With hybrid DFT (HSE06), we obtain for C₁₈H₁₂F₄MnN₂O₆(101̄) (#2) (H-terminated, with CN (out of CNF), CH (out of CH₂O₂F), CH, C, C (out of CH) and 2 H beneath, from the bulk band edges) an E_vac − E_CBM of 3.2 eV. With DFT (r2SCAN), we obtain for Mo₃La₂O₁₂(010) (#15) (terminated by 4 O, with 2 O beneath, from the bulk band edges) an E_vac − E_CBM of 3.7 eV. With DFT (r2SCAN), we obtain for NiLaSb(100) (#216) (terminated by a half-occupied layer of Ni, with LaSb beneath, from the bulk band edges) an E_vac − E_CBM of 3.1 eV. With hybrid DFT (HSE06), we obtain for Rb₃BAs₂(111̄) (#15) (Rb-terminated, with As beneath, from the bulk band edges) an E_vac − E_CBM of 1.1 eV. Calculations on the (001) surface of HgAl2Te4 (I-4) (ending in half a plane of Al over 2 Te, from the bulk band edges) with r2SCAN+rVV10 yield an E_vac − E_CBM of 4.6 eV. Calculations on GaLiAs₂O₇(001) (#5) (terminated by a half-occupied layer of LiGa, with O beneath, from the bulk band edges) with DFT (r2SCAN) yield an E_vac − E_CBM of 5.0 eV. With hybrid DFT (HSE06), we obtain for beta-Cu₂P₂O₇(001) (#12) (terminated by a half-occupied layer of Cu, with 2 O beneath, from the bulk band edges) an E_vac − E_CBM of 4.1 eV. With DFT (r2SCAN), we obtain for NbNaN₂(101̄7) (#166) (terminated by a half-occupied layer of Na, with N beneath, from the bulk band edges) an E_vac − E_CBM of 1.9 eV. Calculations on hexagonal WSi₂(101̄1) (terminated by a half-occupied layer of Si, with Si beneath, from the bulk band edges) with hybrid DFT (HSE06) yield an E_vac − E_CBM of 4.2 eV. Calculations on KN₃H₈(100) (#20) (terminated by a half-occupied layer of K, with 2 H beneath, from the bulk band edges) with hybrid DFT (HSE06) yield an E_vac − E_CBM of -0.2 eV. With hybrid DFT (HSE06), we obtain for the (10-14) surface of MgCdSeS (R3m) (ending in Mg over S, from the bulk band edges) an E_vac − E_CBM of 3.5 eV. Calculations on C₁₂H₈MnN₄S₂(110) (#15) (terminated by 2 H (out of C₃H₂NS), with 2 C, C₂H₂, CNS, H, H, CH, C₃NS (out of C₃H₂NS) and C beneath, from the bulk band edges) with hybrid DFT (HSE06) yield an E_vac − E_CBM of 2.3 eV. Calculations on Ca₂SeS(213̄4) (#166) (Ca₂SeS-terminated, with Ca₂SeS beneath, from the bulk band edges) with DFT (r2SCAN) yield an E_vac − E_CBM of 2.4 eV. Calculations on Ga₂Ca₅Sb₆(110) (#55) (Ga-terminated, with Sb beneath, from the bulk band edges) with r2SCAN+rVV10 yield an E_vac − E_CBM of 4.4 eV. With r2SCAN+rVV10, we obtain for the (102) surface of MgHg2CdTe4 (I-42m) (ending in MgHg2CdTe4 over MgHg2CdTe4, from the bulk band edges) an E_vac − E_CBM of 4.7 eV. Calculations on CuAu-I ordered GaInAs₂(100) (GaAs-terminated, with InAs beneath, from the bulk band edges) with r2SCAN+rVV10 yield an E_vac − E_CBM of 4.8 eV. Calculations on ZnMgO₂(101̄0) (#156) (ZnO-terminated, with MgO beneath, from the bulk band edges) with hybrid DFT (HSE06) yield an E_vac − E_CBM of 3.8 eV. With DFT (r2SCAN), we obtain for BeSiAsP(110) (#24) (BeSiP₂-terminated, with BeSiAs₂ beneath, from the bulk band edges) an E_vac − E_CBM of 4.4 eV. With hybrid DFT (HSE06), we obtain for the (10-1) surface of LiTa3O8 (P21/c) (ending in O over 2 O and O, from the bulk band edges) an E_vac − E_CBM of 4.8 eV. With DFT (r2SCAN), we obtain for SrS₂C₂N₂(111) (#15) (S-terminated, with C beneath, from the bulk band edges) an E_vac − E_CBM of 2.5 eV. Calculations on the (110) surface of Zn2P2S6 (C2/m) (ending in S over Zn, S, S and P, from the bulk band edges) with hybrid DFT (HSE06) yield an E_vac − E_CBM of 3.3 eV. With hybrid DFT (HSE06), we obtain for Al₃AgAs₂Se₂(114) (#115) (Al3AgAs2Se2-terminated, with Al3AgAs2Se2 beneath, from the bulk band edges) an E_vac − E_CBM of 3.7 eV. With hybrid DFT (HSE06), we obtain for FeZnCu₄Ge₂S₈(102) (#38) (ZnGeS₂-terminated, with Cu₂S₂ beneath, from the bulk band edges) an E_vac − E_CBM of 4.0 eV. Calculations on a (101)-oriented surface of calcium ferrite (Fe₂CaO₄) (terminated by O (out of FeO), with O, Fe (out of FeO) and Ca beneath, from the bulk band edges) with r2SCAN+U yield an E_vac − E_CBM of 4.7 eV.